Calculated properties

Task: estimate the r2SCAN meta-GGA result for an O atom (neighbours Ga at 1.87 Å (which has 4 O), Ga at 1.91 Å (5 O), In at 2.14 Å (4 O); 3.65 Å from the defect) at an O vacancy (charge 0; the missing O was bonded to 2 In and 2 Zn; nearest metals In at 2.1 Å, In at 2.1 Å, Zn at 2.5 Å, Zn at 2.6 Å and Ga at 3.7 Å) in InGaZnO4 in a low-density amorphous state at 5.24 g/cm³ (remark: not checked against measurements; a learned potential made the glass; includes a lasting rearrangement of the glass; with the core hole its sign may differ).
Answer: ΔE_B(O 1s, initial state) with respect to the pristine-film O average -0.43 eV and O 1s binding energy shift without final-state effects, relative to the same atom in the absence of the defect -1.55 eV

Task: estimate the transition-state theory on ωB97M-V//r2SCAN+rVV10 with a CCSD(T) cluster correction result for the reaction O-H* + O-SiH2(NEt2)* → (O)2SiH2* + HNEt2 (later ligand exchange; following O-H* + SiH2(NEt2)2 → O-SiH2(NEt2)* + HNEt2; the grafted Si is bonded to one O of the surface) on amorphous SiO2 with 4.1 OH per nm² (1.45 nm² cell) (remark: r2SCAN+rVV10 missed its lab check on barriers; may be largely strain; one patch of a glass that a learned potential made).
Answer: common logarithm of the reaction rate constant over the barrier (s⁻¹) at T = 100 °C 4.5, common logarithm of the reaction rate constant over the barrier (s⁻¹) at T = 200 °C 6.2, common logarithm of the reaction rate constant over the barrier (s⁻¹) at T = 300 °C 7.2 and common logarithm of the reaction rate constant over the barrier (s⁻¹) at T = 400 °C 8.0

Q: What does r2SCAN+rVV10 give for a RuAl/Hf0.5Zr0.5O2/RuAl capacitor (polar Pca2_1 (001) film, (110) electrodes, short-circuited) (idealized single-domain stack with sharp interfaces, ordered alloy film of 8 cation planes, its in-plane lattice imposed on RuAl (CsCl prototype), polarization taken as the change from cubic fluorite) (remark: not checked against measurements)?
A: The electrode ε_2 (lower principal value, matched to film, tensile +) is 1.6 % and the algebraically larger principal strain of the electrode made commensurate with the film (compression negative) is 3.4 %.

Q: What does rev-vdW-DF2 give for Ru(10-15) slab with adsorbed cyclo[C(C(CH2)(CH3))CHCHC(CH3)CHCH] (remark: this method missed its lab check)?
A: The adsorption energy, with more negative values meaning stronger binding is -4.01 eV and the E_form using CH4 gas and H2 gas as references is 5.95 eV.

Q: What does PBEsol on r2SCAN+rVV10 geometries give for a short-circuited Ru(0001)/Hf0.5Zr0.5O2(111)/Ru(0001) capacitor with a polar Pca2_1 film (6 cation planes thick, ordered alloy, hcp Ru strained to fit the film, abrupt single-domain model, polarization counted from cubic fluorite, with Ta in place of all the outermost cations and 1/2 O added for each outermost cation at its top interface, polarized toward the top interface) (remark: not checked against measurements; the film became distorted at an interface)?
A: The electric field across the film thickness (negative when opposing the polarisation) is -2.4 MV/cm.

Task: estimate the r2SCAN meta-GGA result for As on O's site in MgO (Fm-3m).
Answer: Q_Bader(As), q = +5 1.42 e, Q_Bader(As), q = +4 0.82 e, Q_Bader(As), q = +3 0.23 e, Q_Bader(As), q = +2 -0.62 e, Q_Bader(As), q = +1 -1.12 e and Q_Bader(As), q = 0 -1.68 e

Q: What does r2SCAN+rVV10//rev-vdW-DF2 give for the reaction star-C4* → CCC* + C* on Mo(110) (star-C4: three bare carbon atoms around a fourth) (remark: the same calculation in rev-vdW-DF2 missed its lab check)?
A: The E_a from the adsorbed reactant is 0.27 eV.

Task: estimate the r2SCAN meta-GGA result for interstitial H in amorphous In-Ga-Zn oxide (In:Ga:Zn = 4:2:3) (charge +1, as a hydroxyl whose O is bonded to Ga at 1.93 Å, In at 2.28 Å, with the next O 1.66 Å from H) (remark: a learned potential made the glass; this method's wavenumbers just missed their lab check).
Answer: O-H stretching mode frequency (harmonic) 2845 cm^-1, O–H bond length 1.010 angstrom and Bader charge of H 0.62 e

Task: estimate the B2GP-PLYP-D3(BJ)//ωB97X-D3(BJ) result for the gas-phase ion-pair formation e⁻ + TiCl(NMe2) → Ti(NMe2)⁺ + Cl⁻ + e⁻ (remark: not checked against measurements; an electronic state is unsure).
Answer: 0 K thermochemical threshold energy 7.55 eV

Task: estimate the transition-state theory on rev-vdW-DF2//r2SCAN+rVV10 result for the reaction O-H* + RuO4 → O-RuO3(OH)* on amorphous Ta2O5 surface with an OH density of 4.7 nm⁻² (cell footprint 1.27 nm², gas pressure set to 10 Pa) (remark: this method missed its lab check on sticking probabilities; a lower path may exist; one patch of a glass that a learned potential made; the product can fall back, so it assumes a further step that takes 1 s; the slab has a lower form).
Answer: common logarithm of the net per-site reaction rate in s⁻¹ at 150 °C, competition from other reactions ignored -20.4, common logarithm of the net per-site reaction rate in s⁻¹ at 250 °C, competition from other reactions ignored -19.1, common logarithm of the net per-site reaction rate in s⁻¹ at 350 °C, competition from other reactions ignored -18.1 and common logarithm of the net per-site reaction rate in s⁻¹ at 450 °C, competition from other reactions ignored -17.5

Q: What does ωB97M-V//ωB97X-D3(BJ) give for the gas-phase dissociative ionization e⁻ + Sn(vinyl)4 → Sn(vinyl)3⁺ + C2H3 + 2 e⁻ (remark: not checked against measurements)?
A: The 0 K thermochemical threshold energy is 9.45 eV.

Q: What does r2SCAN meta-GGA give for Cd solute atom at the [001] symmetric tilt Σ5 (210) grain boundary in face-centred cubic Al (areal solute density 1/0.89 nm⁻²) (remark: only its sign was checked against measurements)?
A: The free-surface minus interface segregation energy per solute atom (Rice-Wang, negative = embrittling), with the solute at its as-cleaved surface site is -0.31 eV and the change in work of separation per unit area (solute left in its as-cleaved position) is -0.06 J m⁻².

Q: What does r2SCAN+rVV10 give for the reaction Cl* + H* → HCl(g) (recombinative desorption) at the two atoms of one dimer (Si-Cl and Si-H) on H-passivated Si(001)-2×1, except at the reaction site, with a single subsurface C atom just below that site (lateral cell area of 2.36 nm²)?
A: The ΔE_ZPE of the reaction, with the products at infinite separation is -0.08 eV.

Task: estimate the DD-r2SCAN result for interstitial B in zinc-blende SiGe (F-43m) (an ordered alloy, net spin 1 μB at charge 0 and 0 μB at charge -1, in a metastable form at charge -1) (remark: one charge is never the lowest (negative U); a lower electronic state was found; such values missed their lab check).
Answer: photoluminescence linewidth at 0 K for recombination of a valence-band hole with the defect in charge state -1 0.12 eV

Q: What does PBEsol (partly with r2SCAN force constants) + T-matrix and Boltzmann transport give for vanadium incorporated on the Al sublattice in w-AlN (1E20 defects/cc, defect charge +2, free-carrier scattering off) (remark: the same calculation in r2SCAN missed its lab check on dopants that give free carriers; the defect's scattering is probably a little low)?
A: The mean defect-induced phonon scattering rate at 2 THz is 0.34 ns⁻¹, the mean defect-induced phonon scattering rate at 3 THz is 1.8 ns⁻¹, the mean defect-induced phonon scattering rate at 4 THz is 6.3 ns⁻¹, the mean defect-induced phonon scattering rate at 6 THz is 50 ns⁻¹, the mean defect-induced phonon scattering rate at 8 THz is 69 ns⁻¹ and the mean defect-induced phonon scattering rate at 12 THz is 130 ns⁻¹.

Q: What does HSE06 hybrid DFT give for O in place of C in a stack of (001) monoclinic HfO2 between (001) TaC electrodes (electrode side of interface 1, 4.4 Å from the interface, 6 Ta neighbours, 7.5×10¹³ /cm²) (remark: one site in one model; only its sign was checked against measurements)?
A: The ΔΦ_e, positive for increasing effective work function is 0.00 eV.